Calculated properties

* H2O adsorbed on Ru(10-15) precovered with 5.9 C2H5 per nm², 1.35 nm² cell: optB88-vdW//rev-vdW-DF2 (remark: the same calculation in rev-vdW-DF2 missed its lab check on clean surfaces; the layer has a lower arrangement that the search missed; the search may have missed a lower arrangement of the layer; it binds differently on the clean surface) E_ads − E_ads(clean surface), positive if weaker 0.46 eV
* clean iridium (111) surface, ordered monolayer of the amine C4H11N (R-NH2 → RNH2*, R = butyl), 4.49 molecules per nm², 2 per cell: r2SCAN+rVV10 on rev-vdW-DF2 geometries (remark: this kind of calculation missed its lab check; such changes were mostly too negative) work function difference (coated minus uncoated) -3.41 eV
* V_N–F complex near the HfO2/GaN(0001) interface, 1.5 Å into the GaN from interface 1, the Ga face, (0001), of GaN against HfO2: r2SCAN meta-GGA (remark: one site in one model; a metastable level in HSE06; includes a wider rearrangement of the stack; its depth differs with its charge; the same calculation in HSE06 missed its lab check) thermodynamic charge-state transition energy (+1/0) from the valence band top of GaN 1.69 eV
* monoclinic HfO2 [P21/c], Os on Hf's site, charge +3, spin 1/2, about C1 symmetry, nucleus: O with 1 Os at 2.16 Å, 3 Hf at 2.19 to 2.29 Å and 1 O at 2.47 Å, 2.16 Å from the atom with the most spin: HSE06 hybrid DFT ¹⁷O principal hyperfine coupling constant (smallest in magnitude) 0.67 MHz, intermediate-magnitude principal value of the ¹⁷O hyperfine tensor 2.35 MHz, oxygen-17 hyperfine interaction tensor eigenvalue farthest from zero -9.40 MHz, core correction A1c to the ¹⁷O Fermi-contact hyperfine coupling 1.78 MHz
* interstitial O in amorphous Ga-Zn oxide (Ga:Zn = 1:2), at a site where it rests at charge 0 as a peroxide ion, with O bonded to Ga at 1.89 Å, Zn at 1.98 Å, and O bonded to Zn at 1.96 Å, Zn at 1.98 Å, Fermi level at the conduction band minimum, against ½O2: HISS (remark: a learned potential made the glass; not checked against measurements, and a related check on crystals missed; one site in one model; includes a lasting rearrangement of the glass) defect formation energy E^f[X^q] for q = -2 -3.22 eV
* the aqueous half-reaction [GeF(OH)5]²⁻ + 2 H⁺ + 2 e⁻ ⇌ [GeOF(OH)]²⁻ + 3 H2O: DLPNO-CCSD(T)/CBS//B3LYP-D4 plus ωB97M-V/SMD solvation with no outer waters (remark: the same calculation in ωB97M-V/SMD missed its lab check; the method's mean absolute error on like measurements is 0.29 V) standard potential E° vs. SHE -0.23 V
* hexagonal gallium(III) nitride, pair made of manganese on the gallium site and sulfur on the nitrogen site, net spin 3 μB at charge +2 and 4 μB at charge +1: DD-r2SCAN (remark: the pair isn't bound at some charges; such barriers missed their lab check, and real ones can be far lower) height of the crossing point above the initial-state minimum in the configuration coordinate diagram, hole capture at q = +1 0.00 eV, ΔEb for h⁺ capture (Marcus), initial charge state +1 0.00 eV
* reconstructed C54 TiSi2(001) slab with 5.1 N per nm² adsorbed, removal of one surface atom as Ti(g), 1.57 nm² cell: rev-vdW-DF2//r2SCAN+rVV10 (remark: not checked against measurements; a rebuilt layer, which a real surface needn't reach; an upper bound) E_rem, lowest value among the sites found, any ligands sourced from the surface 7.77 eV
* SiHOC(CH3)(CHC(CH3)(O))(ads) → acac(ads) + SiH(ads) on ScSi(010) with Sc/Si termination (axes c < a < b), acac: acetylacetonate: RPBE//rev-vdW-DF2 activation barrier relative to the adsorbed reactant 0.30 eV
* decomposition of adsorbed CCHCHC to adsorbed CHCHC and adsorbed atomic carbon on the Rh(100) surface: rev-vdW-DF2 (remark: this method missed its lab check) activation barrier relative to the adsorbed reactant 1.32 eV
* fivefold site of ScF3(100), ligand transfer F* + HCOOH → HCOO* + HF, which hands HCOO to a top Sc atom (originally bonded to 5 F), 1.62 nm² cell: RPBE//r2SCAN+rVV10 (remark: r2SCAN+rVV10 missed its lab check on barriers; a lower path may exist; the product has a lower form) effective activation energy Ea,eff (largest uphill climb from any state to a later one, desorption included) 1.93 eV
* O vacancy defect near the polar-face SiO2/4H-SiC interface, model no. 3, 0.8 Å into the amorphous SiO2 from interface 1, the Si face, (0001), of 4H-SiC against SiO2, at a site bonded to 2 Si: HISS (remark: one site in one model; shallow levels aren't counted) lowest-formation-energy charge state with the Fermi level at the valence band edge of 4H-SiC 2 e, stable charge state for EF at the 4H-SiC conduction band minimum 0.00 e